Simulation summary

Cs4Te3S3 (P1)
functional: DFT-r2SCAN
density: 4.20 g cm⁻³
decomposition energy (negative if stable): 14 meV atom⁻¹
cohesion energy: 2.82 eV atom⁻¹

Zr₂CI₂ (P3m1, trigonal)
functional: r2SCAN+D4
net spin moment: 0.0 μB per atom

LiBe₂BO₄ (I-4, tetragonal), temperature: 300, mass of: Li, mass: 21.0
functional: Boltzmann equation in r2SCAN, with Li's mass set to 21
directionally averaged κL at room temperature from the r2SCAN phonon BTE with one element's mass altered: 61.14 W m-1 K-1
largest principal value of the r2SCAN BTE lattice thermal conductivity tensor at room temperature with the mass of one element artificially altered: 61.86 W m-1 K-1
minimum over directions of the lattice thermal conductivity κl at room temperature from r2SCAN Boltzmann transport with mass substitution on one element: 59.69 W m-1 K-1
κ_lat anisotropy ratio (max/min) at room temperature from the r2SCAN phonon BTE with mass substitution on a single element: 1.04
isotopically pure average lattice thermal conductivity at room temperature (r2SCAN, BTE, one element's mass changed): 64.85 W m-1 K-1
mean fractional linewidth ⟨Γ/ω⟩ at room temperature from the phonon BTE (r2SCAN, one element assigned a different mass): 0.43 %

Cu2TiO3 (Pmmn)
functional: r2SCAN+U
ε∞: 5.92

RbMoO₃ (Pm-3m, cubic)
functional: DFT-r2SCAN
density: 6.11 g cm⁻³
decomposition energy (negative if stable): 101 meV atom⁻¹
cohesion energy: 5.10 eV atom⁻¹
DOS(EF): 0.22 per eV per atom

Cr₄CN₃(10-10) (P-6m2, hexagonal)
functional: DFT-r2SCAN
surface energy per unit area: 2.4 J/m^2

AcBeSi (P63/mmc)
functional: DFT-r2SCAN
net spin moment: 0.2 μB per atom

LiMg₂Cu₃ (P6₃/mmc, hexagonal)
functional: r2SCAN, from the optical spectrum
free-carrier plasma energy: 6.03 eV

Rb₃TbF₆ (I4/mmm, tetragonal)
functional: DFT-r2SCAN
ΔHf: -3.5 eV atom⁻¹

Mg2AlSbN4 (I-4)
functional: DFT-HSE06
calculated VBM–CBM gap: 3.3 eV

cinnabar (HgS)
functional: r2SCAN+rVV10
decomposition energy (negative if stable): -158 meV atom⁻¹

AcCoC₂ (P4₁, tetragonal), temperature: 600, bands: hse06, carriers: electrons, doping: 19
functional: strained cells' stresses (r2SCAN+rVV10)
longitudinal modulus CL as entered in AMSET: 240 GPa

In₄Ge(PF₆)₄Cl₂ (C2, monoclinic)
functional: r2SCAN+rVV10
modulus of elasticity in shear: 5 GPa
E: 13 GPa

MnV₅Cl₁₂ (C2/m, monoclinic)
functional: r2SCAN+U+rVV10
relative weight of four-phonon processes in the scattering of heat-conducting phonons at room temperature (r2SCAN+U Boltzmann transport): 12.0 %
MFP above which phonons contribute half of κL at room temperature from the Boltzmann transport equation with r²SCAN+U: 34.0 nm

RbCuTeS₃ (Pmn2₁, orthorhombic)
functional: r2SCAN+rVV10
net spin moment: 0.0 μB per atom

Ga₂SiPo (I-42d, tetragonal)
functional: r2SCAN+rVV10
V/N: 27 Å³ per atom